First-principles data

Crystal; Symmetry; Case; Functional; Remark; Result
Si (elemental silicon); -; (C_{Si}–Te_{Si}) defect complex, total spin moment of 1 μB in the +1 charge state and 0 μB in the 0 charge state; HSE06 + one-dimensional multiphonon theory; "from an extrapolated curve; other routes probably dominate; such values missed their lab check badly, and real capture can be far faster"; "electron capture cross section by direct multiphonon emission at 300 K for the defect in charge state +1 7e-19 cm²; electron capture cross section by direct multiphonon emission at 150 K for the defect in charge state +1 1.1e-19 cm²; electron capture cross section by direct multiphonon emission at 450 K for the defect in charge state +1 4e-18 cm²; electron capture coefficient C_n at 300 K by direct multiphonon capture, initial charge state +1 1.5e-11 cm³/s; apparent activation energy for thermally activated electron capture, from σ_n(T) near 300 K, capture at charge +1 0.10 eV"
sapphire (aluminium oxide); -; point defect N_{O}, total spin moment of 0 μB in the +1 charge state and 1 μB in the 0 charge state; HISS + one-dimensional multiphonon theory with HSE06 coupling; "the spin is unsure; a lower electronic state was found; one vibration describes it poorly; such values missed their lab check badly, and real capture can be far faster"; direct nonradiative multiphonon hole capture cross section at T = 300 K, initial charge state 0 2.7e-15 cm²
GaN (gallium mononitride); -; (Fe_{Ga}–V_{N}) defect complex, total spin moment of 4 μB in the 0 charge state and 3 μB in the -1 charge state; HISS + one-dimensional multiphonon theory with HSE06 coupling; "other routes probably dominate; such values missed their lab check badly, and real capture can be far faster"; electron capture cross section by direct multiphonon emission at 300 K for the defect in charge state 0 7.9e-19 cm²
monoclinic ZrO2; P21/c; Tc on Zr's site, net spin 1 μB at charge +2 and 2 μB at charge +1; HSE06 + one-dimensional multiphonon theory; "the host also self-traps holes; such values missed their lab check badly, and real capture can be far faster"; "direct nonradiative multiphonon hole capture cross section at T = 300 K, initial charge state +1 4.3e-18 cm²; direct nonradiative multiphonon hole capture cross section at T = 150 K, initial charge state +1 7.2e-19 cm²; direct nonradiative multiphonon hole capture cross section at T = 450 K, initial charge state +1 9.7e-18 cm²; C_p (300 K, direct multiphonon capture, defect charge q = +1 before capture) 2.8e-11 cm³/s; E_a(σ_p) near 300 K, q = +1 before capture 0.06 eV"
tetragonal rutile tin(IV) oxide; -; point defect Mn_{Sn}, total spin moment of 3 μB in the 0 charge state and 4 μB in the -1 charge state; r2SCAN + one-dimensional multiphonon theory with HSE06 coupling; "one charge would lose its carrier to a band; such values missed their lab check badly, and real capture can be far faster"; electron capture cross section by direct multiphonon emission at 300 K for the defect in charge state 0 2.3e-23 cm²
4H-carborundum; P63mc; (N_{C}–O_{C}) defect complex, at two h-type C lattice sites, spin moment 1 μB in the +2 charge state and 0 μB in the +1 charge state, the +1 state being metastable rather than the lowest-energy form; DD-r2SCAN + one-dimensional multiphonon theory with HSE06 coupling; "the pair isn't bound at some charges; such values missed their lab check badly, and real capture can be far faster"; direct nonradiative multiphonon hole capture cross section at T = 300 K, initial charge state +1 1.5e-19 cm²
wurtzite AlN; P63mc; P on N's site, net spin 1 μB at charge +3 and 0 μB at charge +2; HISS + one-dimensional multiphonon theory with HSE06 coupling; "the same atoms are lower as another defect; the repulsion is overstated; depends on where the coupling is taken; such values missed their lab check badly, and real capture can be far faster"; direct nonradiative multiphonon hole capture cross section at T = 300 K, initial charge state +2 3.8e-24 cm²
bixbyite In2O3; Ia-3; Sn on In's site next to a vacancy of In, on the In site with 6 O neighbours at a mean 2.18 Å and the In site with 6 O neighbours at a mean 2.19 Å, net spin 1 μB at charge -1 and 0 μB at charge -2, in a metastable form at charge -2; HISS + one-dimensional multiphonon theory with HSE06 coupling; "one charge is never the lowest (negative U); the host also self-traps holes; from an extrapolated curve; other routes probably dominate; such values missed their lab check badly, and real capture can be far faster"; direct nonradiative multiphonon hole capture cross section at T = 300 K, initial charge state -2 3.4e-15 cm²
ferroelectric orthorhombic hafnium dioxide; -; point defect C_{O}, oxygen site having 4 hafnium neighbours, mean distance 2.18 Å, excess of spin-up over spin-down worth 0 μB at charge +4 and 1 μB at charge +3, charge +4 relaxed to a metastable form; HISS + one-dimensional multiphonon theory with HSE06 coupling; "it has rearranged away from the named sites; the repulsion is overstated; depends on where the coupling is taken; such values missed their lab check badly, and real capture can be far faster"; direct nonradiative multiphonon hole capture cross section at T = 300 K, initial charge state +3 3.1e-22 cm²
zincblende boron nitride; -; point defect V_{B}, total spin moment of 3 μB in the 0 charge state and 2 μB in the -1 charge state; r2SCAN + one-dimensional multiphonon theory with HSE06 coupling; "other routes probably dominate; such values missed their lab check badly, and real capture can be far faster"; direct nonradiative multiphonon hole capture cross section at T = 300 K, initial charge state -1 6.4e-18 cm²
GaP (gallium monophosphide); -; point defect Pd_{Ga}, total spin moment of 3 μB in the 0 charge state and 2 μB in the -1 charge state; DD-r2SCAN + one-dimensional multiphonon theory with HSE06 coupling; "the spin is unsure; from an extrapolated curve; other routes probably dominate; such values missed their lab check badly, and real capture can be far faster"; direct nonradiative multiphonon hole capture cross section at T = 300 K, initial charge state -1 2.4e-20 cm²
InP (indium monophosphide); -; point defect W_{In}, total spin moment of 2 μB in the +1 charge state and 1 μB in the 0 charge state; HSE06 + one-dimensional multiphonon theory; "other routes probably dominate; such values missed their lab check badly, and real capture can be far faster"; "electron capture cross section by direct multiphonon emission at 300 K for the defect in charge state +1 3.8e-20 cm²; electron capture cross section by direct multiphonon emission at 150 K for the defect in charge state +1 6.4e-20 cm²; electron capture cross section by direct multiphonon emission at 450 K for the defect in charge state +1 2.6e-20 cm²; electron capture coefficient C_n at 300 K by direct multiphonon capture, initial charge state +1 1.5e-12 cm³/s; apparent activation energy for thermally activated electron capture, from σ_n(T) near 300 K, capture at charge +1 -0.02 eV"
β-Si3N4; P63/m; P on Si's site next to P on Si's site, net spin 1 μB at charge +1 and 0 μB at charge 0, in a metastable form at charge +1; DD-r2SCAN + one-dimensional multiphonon theory with HSE06 coupling; "it has rearranged away from the named sites; one charge is never the lowest (negative U); from an extrapolated curve; such values missed their lab check badly, and real capture can be far faster"; direct nonradiative multiphonon hole capture cross section at T = 300 K, initial charge state 0 3.5e-18 cm²
rhombohedral lanthanum aluminum oxide; R-3c; point defect Co_{Al}, net spin moment: 0 μB for charge 0, 1 μB for charge -1, metastable defect configuration for charge -1; HISS + one-dimensional multiphonon theory with HSE06 coupling; "a lower electronic state was found; a real capture probably passes through an excited state; from an extrapolated curve; such values missed their lab check badly, and real capture can be far faster"; electron capture cross section by direct multiphonon emission at 300 K for the defect in charge state 0 1.3e-18 cm²
zinc-blende GaSb; F-43m; O on Sb's site, net spin 0 μB at charge +1 and 1 μB at charge 0; DD-r2SCAN + one-dimensional multiphonon theory with HSE06 coupling; "one charge is never the lowest (negative U); from an extrapolated curve; such values missed their lab check badly, and real capture can be far faster"; direct nonradiative multiphonon hole capture cross section at T = 300 K, initial charge state 0 4.2e-15 cm²
rutile GeO2; P42/mnm; vacancy of O, net spin 1 μB at charge +1 and 0 μB at charge 0; DD-r2SCAN + one-dimensional multiphonon theory with HSE06 coupling; "one charge is never the lowest (negative U); other routes probably dominate; depends on where the coupling is taken; such values missed their lab check badly, and real capture can be far faster"; direct nonradiative multiphonon hole capture cross section at T = 300 K, initial charge state 0 2.5e-24 cm²